Computed values

Compound & Space group & Case & Method & Remark & Highest-frequency Γ mode without LO–TO splitting [cm-1] \\
\hline
YLu₂ScO₆ & P1 & - & SevenNet-0 (machine-learned potential) & without LO-TO splitting & 622 \\
TiOs₂Sn & Fm3̄m & on the lattice of TiOs2Ge & HSE06 hybrid DFT & without LO-TO splitting & 291 \\
LaIr₃Cu₂ & P6/mmm & - & MACE-MPA-0 (machine-learned potential) & without LO-TO splitting & 219 \\
ZnTiIrGa & F-43m & - & DFT (PBEsol) & without LO-TO splitting & 256 \\
Hg₃S₂Se & P6₃mc & - & r2SCAN meta-GGA & without LO-TO splitting & 269 \\
ZrMo5C6 & P4/mmm & - & PET-MAD-S 1.6 (machine-learned potential) & without LO-TO splitting & 680 \\
Ni4LiSb & C2/m & - & HSE06 hybrid DFT & without LO-TO splitting & 478 \\
InLuZn & P-62m & - & r2SCAN meta-GGA & without LO-TO splitting & 192 \\
ordered In₀.₇₅Ga₀.₂₅As₀.₇₅Sb₀.₂₅ & Pm & - & PET-OMat-S (machine-learned potential) & without LO-TO splitting & 210 \\
Rh₂AgZn₃ & Cmmm & - & DFT (PBEsol) & without LO-TO splitting & 232 \\
CaLa₂Ru & P4/mmm & - & DFT (PBEsol) & without LO-TO splitting & 135 \\
GaAl2N3 & P63mc & +0.5% biaxial strain in the (0001) plane & DFT (PBEsol) & without LO-TO splitting & 833 \\